{"formula": "monoclinic Cd2P3Cl", "sg": "C2/c", "xc": "DFT (r2SCAN)", "electron band mass [m_0]": 0.39}
{"formula": "tetragonal La2CuZn4Si3", "sg": "P-4m2", "xc": "DFT (r2SCAN)", "unscreened intraband plasma energy [eV]": 2.88, "minimum unscreened ħω_p over polarizations [eV]": 1.65, "lowest volume plasmon energy E_p [eV]": 14.20, "solar absorptance of an opaque sample [%]": 45, "light transmittance τ_v of a 10 nm layer [%]": 19, "hyperbolic bandwidth [eV]": 0.00}